Simulation summary

CsCl-type RuAl(110) / about 10 Å of melt-quenched TiN / CsCl-type RuAl(110) junction, the lowest in energy of 3 small samples, listed from the bottom up, close-packed rows parallel / r2SCAN meta-GGA (remark: a learned potential made the glass) / mean net Bader charge on interlayer N: -1.69 e / mean net Bader charge on interlayer Ti: 1.72 e
first intermediate in the cleavage of the Si–O bond of the SiO$_{2}$ cluster model SiF$_{3}$-OSi(OSiH$_{3}$)$_{3}$ by OH⁻ in water, 3 further explicit waters, etchant at 1 mol/L, associative path; at this point: adduct / ωB97M-V/SMD//B3LYP-D4 / Si-O WBO (bond to leaving group): 0.66 / IAO charge on the central Si atom: 1.99 e / leaving O atom charge (IAO): -1.02 e
otherwise H-covered Ge(001)-2×1 under −3.0% in-plane strain, reaction Cl* + H* → HCl(g) (recombinative desorption; both atoms leave one Ge atom) with both atoms from the first of two neighbouring top atoms that aren't dimerised (GeH-Cl and GeH-H), 2.41 nm² cell / transition-state theory on ωB97M-V//r2SCAN+rVV10 with a CCSD(T) cluster correction (remark: r2SCAN+rVV10 missed its lab check on barriers) / log10 of k in 1/s for the activated step at a temperature of 300 °C: -4.3 / log10 of k in 1/s for the activated step at a temperature of 400 °C: -1.6 / log10 of k in 1/s for the activated step at a temperature of 500 °C: 0.4
a-Al$_{2}$O$_{3}$ with a surface OH coverage of 7.2 per nm², reaction OH* + Hacac → acac* + H2O (Hacac = acetylacetone (enol)), 1.11 nm² cell / r2SCAN+rVV10 (remark: not checked against measurements; one patch of a glass that a learned potential made; the slab has a lower form) / ΔE$_{rxn}$ (separated reactants → separated products, surface annealed): -0.44 eV
a-SiO$_{2}$ with a surface OH coverage of 4.1 per nm², reaction [C2H3O2]* + Zr(NMe2)4 → NMe2* + [C2H3O2]Zr(NMe2)3 (Zr(NMe2)4 = tetrakis(dimethylamido)zirconium) at a full inhibitor layer of acetic acid (bound by AcOH + OH* → C2H3O2* + H2O; 3.4 per nm²), 1.45 nm² cell, gas at 10 Pa / transition-state theory on ωB97M-V//r2SCAN+rVV10 (remark: not checked against measurements; from a constrained structure, not a true saddle; one patch of a glass that a learned potential made; the slab has a lower form; with estimated vibrations) / log10(r$_{net}$ / s⁻¹) per site at 150 °C, competing reactions neglected: 4.2 / log10(r$_{net}$ / s⁻¹) per site at 250 °C, competing reactions neglected: 3.5 / log10(r$_{net}$ / s⁻¹) per site at 350 °C, competing reactions neglected: 2.2
θ-copper dialuminide, Pt$_{\mathrm{Al}}$ defect / RPBE (remark: not checked against measurements) / trace of the relaxation volume tensor: -2.9 Å^3 / formation energy sensitivity to equibiaxial tensile strain in the (001) plane, ∂E$_{form}$/∂ε: -34 meV/% / slope of defect formation energy vs. axial tensile strain, uniaxial stress in the [100] direction: -11 meV/%
hcp Ru(0001) interlayer of 2 atomic planes between fcc Cu(111) leads, listed from the bottom up, coherent, strained by up to 6.5%, close-packed rows parallel, the two leads aligned / r2SCAN + Landauer transport (remark: this method missed its lab check on sharp joins of pure metals; an idealized interface; a layer is distorted or partly rebuilt) / RA product: 0.854 fΩ m² / mean electron reflectivity: 48.8 % / Landauer–Büttiker conductance per unit area: 0.5720 ×10¹⁵ S/m²
polar orthorhombic (Pca21) HfO2 with Dy on 18.8% of the cation sites and compensating vacancies on 4.69% of the O sites, stress-free, one quasi-random Hf26Dy6O61 cell / HSE06 on r2SCAN+rVV10 geometries (remark: not checked against measurements; the polar phase is strongly distorted; 4f levels left out) / calculated energy band gap (counting any defect levels): 5.52 eV
a-InGaZnO$_{4}$ cooled at a rate of 3 × 10¹² K/s, Zn atom (with a share of the trapped electrons; neighbours O at 2.06 and 2.08 Å; nearest metal Zn at 2.53 Å; 1.34 Å from the defect) at an O vacancy holding one H (charge -1; as H on metal; the missing O was bonded to 2 Ga and 2 Zn; nearest metals Zn at 1.3 Å, Zn at 1.6 Å, Ga at 2.3 Å, In at 2.8 Å and Ga at 3.2 Å) / HSE06 on r2SCAN geometries (remark: such values missed their lab check; a learned potential made the glass; it may ionize in a larger cell; metals trap two of the electrons, and in HSE06 such forms are almost never as stable as charge +1; the sign means little, as η is near 1) / ⁶⁷Zn quadrupole coupling constant (C_Q): 23.4 MHz / quadrupole asymmetry parameter η: 0.97
wurtzite ZnO with 25% Cd on the cation sublattice, (0001) film at +1% biaxial strain, one quasi-random Zn36Cd12O48 cell / DFT-LDA (remark: the same calculation in r2SCAN+rVV10 missed its lab check; the gap is narrow, which makes responses unsure) / high-frequency relative permittivity ε$_{∞}$ perpendicular to c: 6.47 / optical dielectric constant along the c-axis: 6.18
P substituting for Si at the coincidence interface of Si-terminated CoSi2(111) with N-terminated WC-type TaN(0001), one solute atom per 0.86 nm², matched at 7:12 surface cells, rotated by 10.9°, TaN strained by -2.2% and -2.2% / DFT (PBEsol) (remark: the same calculation in r2SCAN missed its lab check; an idealized interface, with no sites tried inside the TaN; a lower structure may exist; the clean interface may be only metastable; the conductor would break within itself first; the fracture surfaces are metastable) / ΔW$_{sep}$ per solute atom (Rice-Wang), solute on the CoSi$_{2}$ fracture surface, negative for embrittlement: -0.60 eV
Zr$_{5}$CuSb$_{3}$ in P6$_{3}$/mcm, hexagonal, r2SCAN structure / r2SCAN meta-GGA / average Fermi velocity: 4.03 ×10⁵ m/s
baddeleyite (zirconium oxide), V$_{\mathrm{O}}$ defect, on the O site with 3 Zr neighbours at a mean 2.09 Å, net spin 0 μB at charge +2 and 1 μB at charge +1 / HSE06 hybrid DFT (remark: the host also self-traps holes; such barriers missed their lab check, and real ones can be far lower) / classical hole-capture energy barrier from the crossing of the configuration-coordinate curves, initial charge +1: 1.66 eV / activation barrier for capture of a hole at charge +1, Marcus model: 1.47 eV
amorphous Ta2O5 with 4.7 OH per nm², reaction O-H* + HfCl4 → O-HfCl3* + HCl at a full inhibitor layer of butanethiol (bound by BuSH + OH* → C4H9S* + H2O; 3.1 per nm²), less one molecule per cell,, 1.27 nm² cell, gas at 10 Pa / transition-state theory on r2SCAN+rVV10 (remark: not checked against measurements; one patch of a glass that a learned potential made; the separated products may be too high; the slab has a lower form; with estimated vibrations) / activation energy from the local Arrhenius slope for gaseous product desorption at 250 °C: 0.33 eV / base-10 logarithm of the Arrhenius A factor for release of the gaseous product from the surface, in s⁻¹, at 250 °C: 15.5 / lg(k$_{des}$/s⁻¹) for gaseous product desorption, T = 250 °C: 12.3
W(110) surface, no adsorbates or surface termination groups, reaction MoCl4* → MoCl3* + Cl* (further dissociation; following MoCl5 → MoCl4* + Cl*; the grafted Mo is bonded to four W of the surface), 1.13 nm² cell / r2SCAN+rVV10 / change in activation barrier due to zero-point energy: -0.01 eV
GaMe3 adsorbed on hydroxylated monoclinic HfO2(-111), with 2.3 terminal OH, 2.3 bridging OH and 2.3 H2O per nm², coverage 0.76 per nm², intact / r2SCAN+rVV10 (remark: a bond of the surface opens) / shortest bond from adsorbate Ga to surface O: 2.06 Å / largest Δr(Ga–C) upon adsorption: 0.043 Å